DFT results

Sn3S2Se (P-3m1, trigonal) by r²SCAN => G_H 31.68 GPa, E_VRH 79.97 GPa, C11 96.03 GPa, C12 29.79 GPa, C13 42.62 GPa, C33 81.86 GPa